DFT results

compound, space group, system, functional, result
Mg₄Sn₃GeAs₈, "P1, triclinic", +2% uniaxial strain along [001], HSE06, lattice parameter a 6.891 Å; lattice constant b 7.221 Å; unit-cell parameter c 8.700 Å; calculated density 4.316 g/cm3; average distance from each atom to its closest neighbor 2.554 Å; smallest first-neighbour distance of germanium 2.443 Å
ScTi₃N₄, "P6₃/mmc, hexagonal", -, BEEF-vdW, density of states within about 0.4 eV of the Fermi energy 0.375 states/eV per atom